PET-OMat-S (machine-learned potential) predicts that the (100) Pb6S5Se surface [C2/m, no. 12] (6.3-Å-thick slab) has a surface energy of 0.59 J/m2. MACE-MPA-0 (machine-learned potential) gives the (100) MnWAs surface [P4/nmm, no. 129] (7.5-Å-thick slab) a surface energy of 1.29 J/m2. PET-OMAD-S (machine-learned potential) gives the (100) ordered Ta0.5Nb0.5 surface [P21/m, no. 11] (5.6-Å-thick slab) a surface energy of 2.67 J/m2. DFT (PBE) predicts that the (11-20) GaTlPAs surface [P3m1, no. 156] (4.1-Å-thick slab) (remark: doubtful: it includes the strain energy of another functional's geometry) has a surface energy of 0.25 J/m2. DFT-LDA predicts that the (010) surface of HfZrNbN3 [Imm2] (9.0 Å film) (remark: doubtful: it includes the strain energy of another functional's geometry) has a surface energy of 1.96 J/m2. LDA+U predicts that the (100) TiZrSr2O6 surface [I4/m, no. 87] (5.6-Å-thick slab) (remark: doubtful: it includes the strain energy of another functional's geometry) has a surface energy of 1.39 J/m2. DFT (PBEsol) gives the (101) NiRuSi4 surface [P4/mmm, no. 123] (12.7-Å-thick slab) (remark: doubtful: the cells may differ in a second way, such as a distortion that only some of them made, so their differences needn't come from the stated change) a surface energy of 1.17 J/m2. PET-MAD-S 1.6 (machine-learned potential) gives the (100) Mo2Nb surface [Fmmm, no. 69] (6.3-Å-thick slab) a surface energy of 3.16 J/m2. TPSS gives the (0001) surface of quartz (SiO2) [P3221, no. 154] (5.5-Å-thick slab) (remark: doubtful: it includes the strain energy of another functional's geometry) a surface energy of 2.35 J/m2. As measured, SiO2 (quartz, P3121) has a mean surface energy of 0.78 J/m² (powder). DFT (PBEsol) predicts that the (100) NiTiGe2 surface [Pmn21, no. 31] (5.8-Å-thick slab) has a surface energy of 1.33 J/m2. r2SCAN meta-GGA gives the (110) surface of AlSb [F-43m] (8.7 Å film) (remark: doubtful: it includes the strain energy of another functional's geometry) a surface energy of 0.65 J/m2. DFT (PBEsol) gives the (11-20) AlN surface (7.8-Å-thick slab) (remark: doubtful: it includes the strain energy of another functional's geometry) a surface energy of 2.38 J/m2. DFT (PBEsol) gives the (100) Al6Co surface [C2/m, no. 12] (8.6-Å-thick slab) (remark: doubtful: it includes the strain energy of another functional's geometry) a surface energy of 1.02 J/m2. r2SCAN meta-GGA gives the (11-20) surface of HfTaC2 [R-3m] (9.6 Å film) (remark: doubtful: it includes the strain energy of another functional's geometry) a surface energy of 3.74 J/m2. DFT (PBEsol) gives the (11-20) YLa surface [P-6m2, no. 187] (10.9-Å-thick slab) a surface energy of 0.96 J/m2. DFT (PBE) predicts that the (100) GeSe2 surface [Fdd2, no. 43] (6.9-Å-thick slab) has a surface energy of 0.27 J/m2. DFT (PBE) gives the (001) Al4Ti surface [Immm, no. 71] (14.0-Å-thick slab) a surface energy of 1.30 J/m2. DFT (PBE) gives the (110) surface of zinc-blende AlP [F-43m] (5.8 Å film) a surface energy of 0.95 J/m2. PET-OMat-S (machine-learned potential) predicts that the (010) Mo3TaN4 surface [C2/m, no. 12] (4.3-Å-thick slab) has a surface energy of 2.26 J/m2. DFT-LDA predicts that the (11-20) SbAs surface [R3m, no. 160] (4.0-Å-thick slab) has a surface energy of 0.44 J/m2. DFT (PBE) predicts that the (001) ordered Hf0.5Ti0.5O2 surface [P2/c, no. 13] (10.1-Å-thick slab) (remark: doubtful: it includes the strain energy of another functional's geometry) has a surface energy of 1.02 J/m2. DFT-LDA gives the (100) epsilon-InAu3 surface (9.4-Å-thick slab) (remark: doubtful: it includes the strain energy of another functional's geometry) a surface energy of 1.04 J/m2. DFT (PBEsol) predicts that the (100) ordered PtGe0.5Si0.5 surface [Pmma, no. 51] (9.8-Å-thick slab) has a surface energy of 0.79 J/m2. DFT (PBEsol) gives the (111) Pd surface (6.8-Å-thick slab) (remark: doubtful: it includes the strain energy of another functional's geometry) a surface energy of 1.72 J/m2. Experimentally, Pd (fcc, Fm-3m) has a mean surface energy of 2.1 J/m². DFT (PBEsol) gives the (100) AlAgCo4Ti2 surface [Cmmm, no. 65] (15.1-Å-thick slab) a surface energy of 2.50 J/m2. DFT (PBE) predicts that the (100) ordered Hf0.5Zr0.5Al3 surface [I4mm, no. 107] (8.0-Å-thick slab) (remark: doubtful: it includes the strain energy of another functional's geometry) has a surface energy of 1.70 J/m2. WC gives the (001) MnS2 surface [Pa-3, no. 205] (10.9-Å-thick slab) (remark: doubtful: it includes the strain energy of another functional's geometry) a surface energy of 1.21 J/m2. MACE-MPA-0 (machine-learned potential) gives the (110) β-Sn surface [I41/amd, no. 141] (8.2-Å-thick slab) a surface energy of 0.46 J/m2. In the lab, Sn (I41/amd) shows a mean surface energy of 0.685 J/m² (solid-vapour, at the melting point). DFT (PBE) predicts that the (110) HoS surface [Fm-3m, no. 225] (3.9-Å-thick slab) has a surface energy of 0.91 J/m2. CHGNet 0.3.0 (machine-learned potential) gives the (001) fcc Ti surface (10.1-Å-thick slab) a surface energy of 0.82 J/m2. Experimentally, Ti (phase not stated) has a mean surface energy of 1.69 J/m² (at the melting point). MACE-MPA-0 (machine-learned potential) predicts that the (110) surface of rock-salt TiN [Fm-3m] (10.4 Å film) has a surface energy of 2.58 J/m2. PBE+D3(BJ) gives the (110) GaP surface (9.6-Å-thick slab) (remark: doubtful: it includes the strain energy of another functional's geometry) a surface energy of 1.08 J/m2. As measured, it has a surface energy of 1.9 J/m² (zinc-blende, (110) face).